r2SCAN predicts that a (11-20) slab of Cu4ScP2 in R-3m, No. 166 (film thickness 7.8 Å) has a mean density of states in a window of roughly ±0.2 eV centred on E_F of 0.202 states/eV per atom.
LDA predicts that NiZr3 in Cmcm, No. 63 has a mean density of states in a window of roughly ±0.4 eV centred on E_F of 1.111 states/eV per atom.
PBEsol predicts that a (001) slab of ScNdGe in I4/mmm, No. 139 (film thickness 7.9 Å) has a total magnetic moment per atom of 1.3 μ_B/atom.
N12 predicts that neutral Va_Ir (14-fold site) in Ir5Sc2P2 in P4/mmm, No. 123 (36-site supercell, all Δμ = 0 relative to the elemental phases) (remark: doubtful: it includes the strain energy of another functional's geometry) has a formation energy of 2.3 eV.
optB88-vdW gives Pb_Sn (site 2 of 2) in SnF3 in Fm-3m, No. 225 (1 out of 8) a substitution energy of -0.3 eV.
SevenNet-0 (machine-learned potential) predicts that neutral La_Y in Y2LaMg5 in I4/mmm, No. 139 (40-site supercell, all Δμ = 0 relative to the elemental phases) has a formation energy of 0.0 eV.
vdW-DF-cx gives a neutral Ta vacancy in TaRuCo2 in I4/mmm (32-atom cell) a mean density of states in a window of roughly ±0.4 eV centred on E_F of 1.281 states/eV per atom.
LDA predicts that a neutral Y vacancy in Mg3Y2Cu in R-3m (24-atom cell) has a mean density of states in a window of roughly ±0.4 eV centred on E_F of 0.918 states/eV per atom.